crystal & space group & case & theory & remark & result \\
\hline
MoTa₄S₃Se₇ & Cm, No. 8 & - & BEEF-vdW & - & density of states within about 0.4 eV of the Fermi energy 0.550 states/eV per atom \\
FeCa₂N₂ & C2/m, No. 12 & P substitutional on N (next to 2 Fe), 1 in 12 & r2SCAN+rVV10 & not the ground state; doubtful: the run may have ended in a false, metastable or unconverged electronic or spin state & density of states within about 0.4 eV of the Fermi energy 0.305 states/eV per atom; DOS spin polarization near EF -13.38 %; total magnetization of the cell 15.81 μB; maximum site-projected spin moment 2.225 μB \\
TaO2 & P21/c & - & r2SCAN meta-GGA & - & E_form -2.8 eV per atom \\
TiMnO4 & I-4m2 & Fe substituting for Mn, 1 in 5 & PBEsol+SOC & - & total magnetization of the cell 15.96 μB; maximum site-projected spin moment 3.032 μB; maximum absolute local orbital moment 0.024 μB \\
AlRh₃La₂ & R3̄m, No. 166 & - & DFT (PBEsol) & - & density of states within about 0.4 eV of the Fermi energy 0.450 states/eV per atom \\
(112̄0)-oriented AlTi₄SiC₂ surface & P6̄m2, No. 187 & 7.6 Å film & DFT (PBEsol) & - & calculated Eg 0.0 eV \\
Al₃Ra₂BaSi₃H₃ & R3, No. 146 & - & SCAN & doubtful: it includes the strain energy of another functional's geometry & E_form -0.5 eV per atom \\
Al₃MnY & Pm3̄m, No. 221 & - & r2SCAN meta-GGA & - & V/N 18 Å³ per atom \\
NiCo₄V & C2/m, No. 12 & - & DFT (PBEsol) & doubtful & E_form -0.1 eV per atom \\
AlTi₃N₂ MAX phase & - & neutral missing Ti atom (6-fold site), 48-atom cell, from the pure elements & PET-OMat-S (machine-learned potential) & - & E_form 3.7 eV \\
(101)-oriented CrNbN surface & P4/nmm, No. 129 & 8.3 Å film & r2SCAN+rVV10 & - & work function φ 4.3 eV \\
CuCaAs & I4₁md, No. 109 & - & DFT (PBEsol) & - & density of states within about 0.4 eV of the Fermi energy 0.306 states/eV per atom \\
Ta2MoPd & P4/mmm & (110) surface, 4.6 Å film & HSEsol & - & calculated Eg 0.0 eV \\
Ga₂Mg₃GeO₈ & Cm, No. 8 & - & r2SCAN meta-GGA & - & cell parameter a 16.86 Å; cell parameter along the b axis 3.172 Å; lattice constant c 5.607 Å \\
PdTaF6 & - & sheet & r2SCAN+rVV10 & - & work function φ 6.1 eV \\
Zr6GaBi & Pm-3 & Hf substituting for Zr, 1 in 24 & BEEF-vdW & doubtful: it includes the strain energy of another functional's geometry & substitution energy E_sub 0.2 eV \\
IrLaO₄ & P2₁/c, No. 14 & Rh substitutional on Ir, 1 in 4 & N12 & doubtful: it includes the strain energy of another functional's geometry & substitution energy E_sub 0.4 eV \\
GaCo₂Y₂ & C2/m, No. 12 & Ge substitutional on Ga, 1 in 6 & PBEsol+DMFT & - & max. long-lived d moment (PM state) 0.336 μB; highest instantaneous on-site magnetic moment of the d electrons 1.451 μB \\
Pt₇Sc & Fm3̄m, No. 225 & neutral interstitial O, 32-atom cell & HISS & - & density of states within about 0.4 eV of the Fermi energy 0.605 states/eV per atom \\
Pt₃RuLa₂As₄ & P4̄m2, No. 115 & neutral missing Pt atom (5-fold site), 30-atom cell & DFT (PBEsol) & - & density of states within about 0.4 eV of the Fermi energy 0.553 states/eV per atom \\
Mo₂Ta & I4/mmm, No. 139 & Pb substitutional on Mo, 1 in 18 & r2SCAN meta-GGA & doubtful & substitution energy E_sub 3.0 eV \\
TiRh8 & - & (110) film, about 11 Å thick ({100} on the underlying cubic axes) & DFT (PBEsol) & - & density of states within about 0.2 eV of the Fermi energy 1.426 states/eV per atom \\
MnPd₃S₄ & P4₂/m, No. 84 & - & r2SCAN meta-GGA & - & V/N 18 Å³ per atom \\
FeScLa₂O₆ & P1̄, No. 2 & - & r2SCAN meta-GGA & not the ground state & maximum site-projected spin moment 4.051 μB \\